Mo(110)-(2×1) with 0.5 ML of O in threefold hollow sites, C atom (in CH3; bonded to 3 H, and to 3 Mo of the surface) of reacted AlMe3 (split into C2H6Al (on O) and CH3 (on Mo)), adsorbate coverage of 0.89 per nm² by RPBE ΔSCF on r2SCAN+rVV10 geometries (remark: its lab check passed, but had no case like this; other products may be lower) => core-level C 1s binding energy (from the Fermi level, calibrated to one measured line) 283.80 eV
interstitial Cu in a-SiCN:H with 21 at.% H, net charge 0, mean of per-cell minimum-energy sites by r²SCAN (remark: this method missed its lab check; the glass is a bond-switching model; charge or spin leaves the guest in some cells; the guest binds to a flaw of the glass in some cells) => distance from Cu to its nearest atom 1.60 Å
non-crystalline SiO2 with 4.1 surface OH groups per square nanometer, bis(acetylacetonato)dicarbonylruthenium adsorbed on a full inhibitor layer of acetic acid (bound by AcOH + OH* → C2H3O2* + H2O; 3.4 per nm²), less one molecule per cell,, 1.45 nm² slab cell, gas phase at 10 Pa by transition-state theory on ωB97M-V//r2SCAN+rVV10 (remark: not checked against measurements; one patch of a glass that a learned potential made; the slab has a lower form; with estimated vibrations) => log10 of the equilibrium fractional coverage by the intact molecule, ignoring reactions (250 °C) -5.4
amorphous InGaZnO4, 12 O atoms (those within 4 Å of the defect) at interstitial H (charge -1; as H on metal; nearest metals Zn at 1.6 Å, Ga at 1.8 Å, Ga at 2.7 Å, In at 3.1 Å and Ga at 3.3 Å) by r²SCAN (remark: not checked against measurements; a learned potential made the glass; usually not the lowest form at this charge; without the cell's charged background, about 0.2 eV higher per unit of positive charge) => mean initial-state O 1s binding-energy shift (relative to the same atoms without the defect) -0.22 eV